Computed values

PET-OMat-S+D3(BJ) (machine-learned potential) predicts that GeSiO<sub>4</sub> (I4<sub>1</sub>md) (+2% [110] uniaxial strain) has a strain energy of 2.314 meV per atom and a uniaxial stress (+ tensile, − compressive) of 4.669 GPa.